Within LAK on r2SCAN geometries, an In atom (bonded to 5 O and 1 H; to 6 O without the defect; 2.20 Å from the defect) at an O vacancy holding one H (charge +1; as H on metal; the missing O was bonded to 3 In; nearest metals In at 2.0 Å, In at 2.3 Å, In at 2.3 Å, Zn at 3.0 Å and In at 3.4 Å) in amorphous oxide of In and Zn in the atomic ratio 5:1 (remark: such values missed their lab check, which had only other elements; a learned potential made the glass) is found to have a ¹¹⁵In C_Q of -328 MHz.
An In atom (bonded to 4 O; to 5 O without the defect; 3.29 Å from the defect) at an O vacancy with one H 2.1 Å away (charge -1; as H on metal; the missing O was bonded to 3 In; the metals nearest to the vacant site are In at 1.8 Å, In at 2.1 Å, In at 2.5 Å, In at 3.7 Å and In at 3.7 Å) in amorphous multicomponent oxide with In, Ga and Zn cations in a mole ratio of 3:1:2 was studied in HSE06 on r2SCAN geometries (remark: such values missed their lab check, which had only other elements; a learned potential made the glass; the structure isn't a minimum in HSE06; it may ionize in a larger cell; metals trap two of the electrons, and in HSE06 such forms are almost never as stable as charge +1), where its ¹¹⁵In C_Q equals 298 MHz.
Within LAK on r2SCAN geometries, an In atom (bonded to 6 O; 3.01 Å from the defect) at interstitial H (charge -1; as a hydroxyl; nearest metals Ga at 2.4 Å, Ga at 2.6 Å, Zn at 2.7 Å, Ga at 2.8 Å and In at 3.0 Å) in amorphous multicomponent oxide with In, Ga and Zn cations in a mole ratio of 1:4:1 (remark: such values missed their lab check, which had only other elements; a learned potential made the glass; it may ionize in a larger cell; metals trap two of the electrons, and in HSE06 such forms are almost never as stable as charge +1) is found to have a ¹¹⁵In C_Q of 169 MHz.
An In atom (bonded to 6 O at 2.10 to 2.51 Å) in amorphous oxide of In and Zn in the atomic ratio 1:3 (quenched sample no. 6, free of defects) was studied in r2SCAN with semicore states (remark: such values missed their lab check, which had only other elements; a learned potential made the glass), where its ¹¹⁵In C_Q equals 247 MHz.
Within LAK on r2SCAN geometries, an In atom (bonded to 6 O; 3.97 Å from the defect) at an O vacancy holding one H (charge +1; as H on metal; the missing O was bonded to 2 In and 1 Ga; nearest metals In at 1.8 Å, In at 2.2 Å, Ga at 2.8 Å, In at 3.2 Å and In at 3.6 Å) in amorphous multicomponent oxide with In, Ga and Zn cations in a mole ratio of 10:1:1 (remark: such values missed their lab check, which had only other elements; a learned potential made the glass) is found to have a ¹¹⁵In C_Q of -189 MHz.
An In atom (bonded to 6 O; 3.55 Å from the defect) at interstitial H (charge -1; as H on metal; nearest metals Ga at 1.6 Å, In at 2.3 Å, In at 2.9 Å, In at 3.5 Å and In at 3.6 Å) in amorphous oxide of In and Ga in the atomic ratio 2:1 was studied in HSE06 on r2SCAN geometries (remark: such values missed their lab check, which had only other elements; a learned potential made the glass; usually not the lowest form at this charge; includes a lasting rearrangement of the glass; the sign means little, as η is near 1), where its ¹¹⁵In C_Q equals 206 MHz.
Within r²SCAN, an In atom (with a share of the trapped electrons; neighbours O at 2.13, 2.18, 2.20 and 2.23 Å; nearest metal In at 2.85 Å; 1.86 Å from the defect) at an O vacancy holding one H (charge -1; as H on metal; the missing O was bonded to 3 In; nearest metals In at 1.9 Å, In at 2.0 Å, In at 2.7 Å, Zn at 3.0 Å and Zn at 3.1 Å) in amorphous oxide of In and Zn in the atomic ratio 2:1 (remark: such values missed their lab check, which had only other elements; a learned potential made the glass; it may ionize in a larger cell; metals trap two of the electrons, and in HSE06 such forms are almost never as stable as charge +1) is found to have a ¹¹⁵In C_Q of -166 MHz and an asymmetry η_Q of the quadrupole coupling tensor of 0.11.
Within HSE06 on r2SCAN geometries, an In atom (bonded to 6 O; 3.89 Å from the defect) at an O vacancy holding one H (charge +1; as H on metal; the missing O was bonded to 2 In and 2 Zn; nearest metals Zn at 1.9 Å, Zn at 2.0 Å, In at 2.2 Å, In at 2.4 Å and Ga at 3.3 Å) in amorphous multicomponent oxide with In, Ga and Zn cations in a mole ratio of 5:1:3 (remark: such values missed their lab check, which had only other elements; a learned potential made the glass) is found to have a ¹¹⁵In C_Q of 108 MHz.
An In atom (bonded to 4 O at 2.02 to 2.06 Å) in amorphous multicomponent oxide with In, Ga and Zn cations in a mole ratio of 1:2:1 (quenched sample no. 6, free of defects) was studied in r2SCAN with semicore states (remark: such values missed their lab check, which had only other elements; a learned potential made the glass), where its ¹¹⁵In C_Q equals -196 MHz.
An In atom (bonded to 5 O; 3.44 Å from the defect) at interstitial H (charge -1; as a hydroxyl; nearest metals Ga at 2.3 Å, Ga at 2.5 Å, In at 2.5 Å, In at 3.2 Å and In at 3.2 Å) in amorphous In-Ga oxide (In:Ga = 1:1) was studied in r²SCAN (remark: such values missed their lab check, which had only other elements; a learned potential made the glass; metals trap two of the electrons, and in HSE06 such forms are almost never as stable as charge +1; includes a lasting rearrangement of the glass), where its ¹¹⁵In C_Q equals 199 MHz and its asymmetry η_Q of the quadrupole coupling tensor equals 0.84.
An In atom (neighbours O at 2.07, 2.08, 2.09, 2.11 and 2.20 Å; nearest metal In at 2.98 Å; 2.6 Å from the defect) at interstitial H (charge +1; as a hydroxyl; nearest metals In at 2.5 Å, In at 2.6 Å, Ga at 2.9 Å, In at 3.2 Å and In at 3.5 Å) in underdense amorphous InGaZnO4 of density 5.53 g/cm³ was studied in HSE06 on r2SCAN geometries (remark: such values missed their lab check, which had only other elements; a learned potential made the glass), where its ¹¹⁵In C_Q equals 211 MHz and its asymmetry η_Q of the quadrupole coupling tensor equals 0.65.
An In atom (bonded to 5 O; to 4 O without the defect; 3.22 Å from the defect) at an O vacancy (charge +2; the missing O was bonded to 1 In and 3 Zn; nearest metals Zn at 1.6 Å, Zn at 2.2 Å, Zn at 2.2 Å, In at 3.2 Å and In at 3.3 Å) in amorphous In-Zn oxide (In:Zn = 1:2) was studied in LAK on r2SCAN geometries (remark: such values missed their lab check, which had only other elements; a learned potential made the glass; includes a lasting rearrangement of the glass), where its ¹¹⁵In C_Q equals 185 MHz.